Task: estimate the DFT-PBEsol result for a slab cut parallel to the (10-10) plane of Ta2NbP3 (thickness ≈ 10 Å, indexed as {11-20} in the underlying hexagonal cell).
Answer: density of electronic states g(E) within roughly 0.2 eV on either side of the Fermi level 0.490 states/eV per atom

Q: What does DFT-PBE give for the fcc Ca (110) surface (Fm-3m) (thickness t = 7.8 Å)?
A: The density of electronic states g(E) within roughly 0.2 eV on either side of the Fermi level is 1.360 states/eV per atom.

Task: estimate the DFT-PBEsol result for the (11-20) surface of NiPt (R-3m) (6.7 Å film).
Answer: density of electronic states g(E) within roughly 0.2 eV on either side of the Fermi level 1.577 states/eV per atom, near-EF spin polarization -56.30 % and largest local magnetic moment (spin contribution) 0.872 μ_B

Task: estimate the AM05 result for TaW (Cmmm).
Answer: density of electronic states g(E) within roughly 0.2 eV on either side of the Fermi level 0.762 states/eV per atom and mean Fermi velocity ⟨vF⟩ 6.280 10⁵ m/s